Relaxed structures from a DFT study of the gas-phase insertion SiHCl3 + GeH2 → GeH2ClSiHCl2

They can include metastable forms and fragments. Learned potentials proposed many of the starting structures.

A free molecule (3 Cl, 1 Ge, 3 H and 1 Si atoms, singlet), relaxed in ωB97X-D3(BJ):
8
pbc="F F F"
Cl 0.864 -1.498 2.049
Ge 0.931 -0.753 0.024
H 0.689 -1.942 -0.91
H 2.327 -0.155 -0.189
Si -0.798 0.846 -0.095
H -0.692 1.916 0.915
Cl -0.741 1.702 -1.954
Cl -2.579 -0.116 0.161

The reactants' complex (3 Cl, 1 Ge, 3 H and 1 Si atoms, singlet), relaxed in ωB97X-D3(BJ):
8
pbc="F F F"
Cl -1.731 -1.399 -1.009
Si -0.428 -0.955 0.466
H 0.965 -1.081 0.044
Cl -0.782 0.977 1.102
Cl -0.796 -2.152 2.059
Ge 0.614 2.21 -0.843
H 1.881 1.522 -0.165
H 0.277 0.878 -1.655
